{"compound": "HfSiO4", "space_group": "I41/amd", "system": "Fe on Si's site", "method": "hybrid DFT (HSE06)", "remark": "this method missed its lab check on levels", "emission width at 300 K (hole capture at charge -2) [eV]": 0.73}
{"compound": "ScAl7N8", "space_group": "Cm", "system": "vanadium (V, which isn't a vacancy) on Sc's site, an ordered alloy", "method": "hybrid DFT (HSE06)", "remark": "this method missed its lab check on levels", "emission width at 300 K (electron capture at charge +1) [eV]": 0.67}
{"compound": "Al7BN8", "space_group": "#8", "system": "aluminum-site scandium, alloy with ordered site occupancy, 4b crystallographic site with 4 adjacent nitrogen atoms, 1.90 Å away on average", "method": "hybrid DFT (HSE06)", "emission width at 300 K (hole capture at charge -1) [eV]": 0.75}
{"compound": "zinc-blende BP", "space_group": "F-43m", "system": "Er on B's site", "method": "DD-RSH-CAM", "remark": "not converged with the cell's size", "emission width at 300 K (electron capture at charge +1) [eV]": 0.24}
{"compound": "tetragonal perovskite lead titanate", "system": "lead-site scandium", "method": "DD-RSH-CAM", "remark": "this method missed its lab check on levels", "emission width at 300 K (hole capture at charge 0) [eV]": 0.73}
{"compound": "wurtzite BeO", "space_group": "P63mc", "system": "Ir on Be's site", "method": "DD-RSH-CAM", "emission width at 300 K (electron capture at charge +1) [eV]": 1.04}
{"compound": "Pb2ZrTiO6 (PZT 50/50)", "space_group": "#160", "system": "lead-site iridium, at the 3a Wyckoff position with 9 O nearest neighbours, average distance 2.77 Å", "method": "DD-RSH-CAM", "remark": "a lower state may be missing", "emission width at 300 K (electron capture at charge 0) [eV]": 0.63}
{"compound": "zincblende gallium phosphide", "system": "gallium-site platinum", "method": "DD-RSH-CAM", "emission width at 300 K (electron capture at charge 0) [eV]": 0.23}
{"compound": "MgZn7Se8 (magnesium zinc selenide)", "space_group": "#216", "system": "iron interstitial defect, chemically ordered alloy", "method": "hybrid DFT (HSE06)", "remark": "a lower state may be missing; this method missed its lab check on levels", "emission width at 300 K (hole capture at charge +1) [eV]": 0.44}
{"compound": "HfZrO4 (HZO)", "space_group": "#4", "system": "hafnium-site silver, chemically ordered alloy", "method": "DD-RSH-CAM", "emission width at 300 K (electron capture at charge -2) [eV]": 0.73}
{"compound": "MgZnSe2 (magnesium zinc selenide)", "space_group": "#115", "system": "magnesium-site phosphorus, chemically ordered alloy", "method": "hybrid DFT (HSE06)", "emission width at 300 K (hole capture at charge 0) [eV]": 0.52}
{"compound": "zincblende cadmium telluride", "system": "cadmium-site chromium", "method": "DD-RSH-CAM", "remark": "may be too deep; this method missed its lab check on levels", "emission width at 300 K (hole capture at charge -1) [eV]": 0.22}
{"compound": "InAl3As4", "space_group": "P-43m", "system": "interstitial Mo, an ordered alloy", "method": "DD-RSH-CAM", "remark": "a lower state may be missing; this method missed its lab check on levels", "emission width at 300 K (hole capture at charge 0) [eV]": 0.24}
{"compound": "HfO2 (hafnium oxide)", "space_group": "#29", "system": "hafnium-site rhodium", "method": "hybrid DFT (HSE06)", "emission width at 300 K (hole capture at charge -2) [eV]": 0.72}